formula, symmetry, system, theory, remark, result
AgAt (110), F-43m, 14.1 Å slab, GGA-PBEsol, "doubtful: the cells may differ in a second way, such as a distortion that only some of them made, so their differences needn't come from the stated change", conduction band minimum below the vacuum level 4.6 eV
Mg-Y-Ni-Ga compound MgYNi2Ga2, P-3m1, "(11-20) face, 6.2 Å slab", GGA-PBEsol, -, surface formation energy 1.5 J m⁻²
Ti-Rh-Co-Sn compound TiRhCoSn, F-43m, -, DFT-LDA, not the ground state, electronic DOS in a window of about ±0.2 eV centered on the Fermi energy 1.062 states/eV per atom; ⟨v_F⟩ 1.799 10⁵ m/s; spin polarization near E_F -19.29 %; highest spin magnetic moment among all atomic sites 0.884 Bohr magnetons
stannite-type Cu2ZnGeSe4, -, "Cr_Cu defect, 1/8 substitution", PET-OMat-S (machine-learned potential), -, substitution energy E_sub 0.7 eV
scandium telluride Sc3Te4, Pbam, "v_Te^0 defect (4-fold site), supercell of 28 atoms, under scandium-rich conditions", MS0, doubtful: it includes the strain energy of another functional's geometry, energy of formation 1.4 eV
GaAlAsSb (100), Pmm2, 14.6 Å slab, WC, -, IP 4.6 eV
Al5P2As2Sb (11-20), R3m, 6.0 Å slab, HSE06 hybrid DFT, -, calculated minimum direct energy gap 0.656 eV
titanium copper germanide TiCu2Ge, P4/mmm, "Si_Ge defect, Si doping level: 25%", r2SCAN meta-GGA, -, cell parameter a 3.675 Å; cell parameter along the c axis 3.984 Å; mean distance between the dopant and its 12 nearest neighbours 2.650 Å; atomic volume change ΔΩ/Ω_0 -1.050 %
TiNb3, Fm-3m, "(110) surface, 4.6 Å film", HSE06 hybrid DFT, -, electronic DOS in a window of about ±0.2 eV centered on the Fermi energy 1.108 states/eV per atom
scandium titanium platinum nitride ScTi2PtN, I4/mcm, "(100) face, 11.4 Å slab", optB88-vdW, doubtful: it includes the strain energy of another functional's geometry, surface formation energy 2.2 J m⁻²
zirconium selenide ZrSe, P6_3/mmc, -, r2SCAN meta-GGA, -, bulk modulus B_0 124 GPa
BaZn2Si2O7, Cmcm, "Sb_Si defect, 1/4 substitution", HSE06 hybrid DFT, -, calculated widest band gap in the vicinity of the Fermi level 2.081 eV; calculated ε(lowest unoccupied) − ε(highest occupied) 1.492 eV; net magnetic moment of the simulation cell (spin only) 1 Bohr magnetons; highest spin magnetic moment among all atomic sites 0.212 Bohr magnetons
calcium gold arsenide CaAuAs, P-6m2, "(11-20) face, 6.5 Å slab", r2SCAN+rVV10+SOC, "doubtful: the k-mesh, or the interpolation on it, may be too coarse", electronic DOS in a window of about ±0.2 eV centered on the Fermi energy 0.222 states/eV per atom
La2YSc, R3m, "(11-20) surface, 3.5 Å film", HSE06 hybrid DFT, -, calculated E_gap 0.0 eV
LiSn3BiTe5, R3m, "(11-20) surface, 8.8 Å film", HSEsol, -, IP 4.9 eV
Cu2ZrS3, C2/m, "(110) surface, 10.9 Å film", HISS, doubtful: it includes the strain energy of another functional's geometry, surface formation energy 0.6 J m⁻²